[DFT-r2SCAN] PbSn (space group I-4m2): average DOS within approximately ±0.2 eV of the Fermi level = 0.512 states/eV per atom, average electron speed at the Fermi level = 12.54 10⁵ m/s